DFT results

We ran HSE on the (001) surface of Ni6Cu5Al in Immm (16.0 Å film) (remark: doubtful: it includes the strain energy of another functional's geometry) and found that its surface formation energy is 1.8 J/m².